Computed values

single H substituting for one O in amorphous In–Ga oxide of composition In:Ga = 3:1, charge state +1, H bonded to Ga (1.56 Å) and In (2.33 Å), closest O 2.52 Å away from H by DFT-r2SCAN (remark: a learned potential made the glass; this method's wavenumbers just missed their lab check) => highest harmonic wavenumber of H 1872 cm^-1, Bader charge of the hydrogen atom -0.43 e
hydroxylated monoclinic HfO2(-111), with 2.3 terminal OH and 2.3 bridging OH per nm², N atom (in C6H17HfN2O; bonded to 2 C and Hf) of the adsorbed product of the step O-Hf(NEtMe)3* + H2O → O-Hf(NEtMe)2(OH)* + HNEtMe (earlier: Hf(NEtMe)4 binds at O-H and loses NEtMe as HNEtMe), coverage 0.76 per nm² by r2SCAN on r2SCAN+rVV10 geometries (remark: the product may have lower forms) => initial-state Bader charge of N (no core hole) -1.32 e, net Bader charge of the core-ionized nitrogen atom, core-hole charge included -1.21 e, increase in the adsorbate's Bader electron population with the core hole (an overestimate of the charge transfer) 0.20
Ce-alloyed polar Pca2₁ HfO$_2$ with Ce on 6.25% of cation sites, (001) film, -1% biaxial strain, one Hf$_{30}$Ce$_2$O$_{64}$ SQS, lowest-barrier unconstrained switching path found, 32 f.u. by r2SCAN+rVV10 => transition-state cell volume normalised by the number of cation sites 33.22 Å3, theoretical band gap E$_g$ (at the transition state) 2.48 eV
otherwise H-terminated Si(110), band of the bend of SiH bonded to three Si (6 modes per cell) at the reacting site before the step Cl* + H* → HCl(g) (at two bonded surface atoms (Si-Cl and Si-H)), lateral cell size 1.3 nm² by DFT-PBEsol (remark: not checked against measurements; rough, from few k-points) => in-plane infrared intensity I$_x$ + I$_y$ per cell 1400 km/mol
Si(nPr)(OMe)3 adsorbed on amorphous SiO2 with 4.1 F per nm², coverage 0.69 per nm², intact by HSE06-D3//r2SCAN+rVV10 (remark: not checked against measurements; one small patch, and a learned potential made the glass; the surface is metastable, as it has a lower form) => ΔE$_{ads}$ (negative means binding) -0.90 eV
manganese cluster containing 5 atoms, supported on ruthenium(0001), most stable flat-lying geometry by r2SCAN+rVV10 (remark: the program warned about an electronic state) => shortest Mn-Mn bond length in the cluster 2.79 Å, shortest distance to a surface Ru atom 2.50 Å, Q$_{Bader}$ of the cluster 2.10 e, total Hirshfeld spin moment of the cluster 4.4 μB, binding energy of the cluster to the surface, relative to the free cluster in the same frozen geometry (positive if bound) 14.24 eV
reaction Rh(CH2CHCH2)3(g) + 9/2 N2H4(g) → Rh(s) + 9 HCN(g) + 12 H2(g) by optB88-vdW//rev-vdW-DF2 (remark: this method missed its lab check, putting depositions too far uphill) => ΔE$_{elec}$ of reaction 9.03 eV, reaction free energy at 200 °C with each gas at 1 bar -4.27 eV, reaction free energy at 300 °C with each gas at 1 bar -6.39 eV, reaction free energy at 400 °C with each gas at 1 bar -8.55 eV
polar o-phase (Pca21) ZrO$_2$ (110) film with 8 layers of metal ions and vacuum on both sides, polarization along c, NH$_3$ adsorbed on both sides, 1 per side per 37 Å² surface cell by r2SCAN on r2SCAN+rVV10 geometries (remark: not checked against measurements; sensitive to the arrangement of H) => absolute difference in E$_{vac}$ between the top and bottom surfaces 0.00 eV
As dangling bond (backed by one Al, one Ga and one In) with added H near the interface of Al2O3 on As-terminated In0.5Ga0.5As(001), bottom As-terminated (001) In$_{0.5}$Ga$_{0.5}$As/Al$_2$O$_3$ interface #2, site 0.8 Å into In$_{0.5}$Ga$_{0.5}$As by DFT-r2SCAN (remark: one site in one model; the defect moves or rebonds away from this site; a lower structure may be missing; not checked against measurements) => energy of reaction for passivation, with the atomic chemical potential fixed by H$_2$ molecules and E$_F$ at the centre of the In$_{0.5}$Ga$_{0.5}$As band gap (negative if energy is released) -0.17 eV
gas-phase ion-pair formation e⁻ + Si(SiMe3)Cl3 → Si(SiMe3)Cl2⁺ + Cl⁻ + e⁻ by B2GP-PLYP-D3(BJ)//ωB97X-D3(BJ) (remark: not checked against measurements) => thermochemical threshold at 0 K 7.76 eV
In-Ga-Zn oxide (amorphous, 1:2:1 metal atomic ratio), O atom (bonded to 3 Ga at 1.85 to 1.90 Å) (the higher in coupling of 2 such), quenched sample no. 4, free of defects by LAK on r2SCAN geometries (remark: such values missed their lab check; a learned potential made the glass) => C_Q (e²qQ/h) of ¹⁷O 5.79 MHz
electron-induced heterolysis Si(CF$_3$)Cl$_2$ → SiCl$_2$⁺ + CF$_3$⁻ in the gas phase by r2SCAN-D4//ωB97X-D3(BJ) (remark: not checked against measurements) => thermochemical threshold at 0 K 9.63 eV
cubic rhodium silicide (P2$_1$3, #198), free-standing [111] nanowire (d = 1.04 nm), 54 atoms per unit cell, composition Rh$_{27}$Si$_{27}$, T = 300 K, transport along the wire axis, projected onto atomic spheres by DFT-r2SCAN (remark: partly reconstructed from the ideal cut) => ballistic conductance fraction at undercoordinated sites 82.0 %
polar Pca2₁ ZrO$_2$ with cation-site fractions of 6.25% Y and 6.25% Nb, (001) film, biaxial strain ε = +2%, one quasi-random cation arrangement in a Zr$_{28}$Y$_2$Nb$_2$O$_{64}$ cell by DFT-PBEsol (remark: not checked against measurements) => average low-frequency dielectric constant at constant strain 30.3, through-thickness static dielectric constant at fixed strain 31.3, ε$_∞$ (mean) 5.54, ε$_{11}$^S (static, a = long axis) 24.3, low-frequency dielectric constant along [010], clamped cell 35.4, static relative permittivity ε$_r$ along the polar c-axis at constant strain 31.3
the aqueous cleavage of the Ti-O bond of Ti(OH)3-OTi(OH)3 (a cluster model of TiO2) by HF2⁻, 3 further explicit waters, etchant at 1 mol/L, a path on which the metal first binds the new group by ωB97M-V/SMD//B3LYP-D4 (remark: this method missed its lab check; includes the metal's uptake of water; the metal may hold too few waters; forms with a further bridge, which can be much lower, were left out) => ΔG(separated reactants → Int3, 25 °C) with the bond unbroken and a new metal-bound group other than H₂O -27.3 kJ mol⁻¹, ΔG(TS4) vs. separated reactants (Ti–O cleavage, 25 °C) -8.1 kJ mol⁻¹, G(product complex) − G(separated reactants) at 25 °C -27.1 kJ mol⁻¹
amorphous In-Ga-Zn oxide (In:Ga:Zn = 3:1:1), In atom (neighbours O at 2.06, 2.07, 2.12, 2.12 and 2.40 Å; nearest metal Ga at 3.17 Å; 3.98 Å from the defect) at an O vacancy holding one H (charge 0; as H on metal; the missing O was bonded to 3 In and 1 Ga; nearest metals Ga at 1.6 Å, In at 2.3 Å, In at 2.5 Å, In at 3.6 Å and Ga at 3.8 Å) by LAK on r2SCAN geometries (remark: not checked against measurements; a learned potential made the glass; it may ionize in a larger cell; the isotropic part lacks core polarization; this form is never the stable one in HSE06) => A$_{iso}$(¹¹⁵In) 114 MHz, smallest-magnitude principal value of the ¹¹⁵In hyperfine tensor 111 MHz, principal hyperfine parameter A$_{ii}$ of ¹¹⁵In (second largest in magnitude) 111 MHz, largest-magnitude eigenvalue of the In-115 hyperfine matrix 121 MHz